{"compound": "aqueous [Hf(C3H2O4)(OH)3(H2O)]⁻", "system": "distorted octahedral, singlet, ligand bound by 2 carboxyl O; ligand, in any protonation state: malonate", "method": "B3LYP-D4/C-PCM with no outer waters", "shortest bond length from Hf to the ligand's carboxyl O [Å]": 2.161, "longest bond length from Hf to the ligand's carboxyl O [Å]": 2.166, "shortest bond length from Hf to hydroxide [Å]": 2.014, "longest bond length from Hf to hydroxide [Å]": 2.024, "bond length from Hf to water [Å]": 2.368}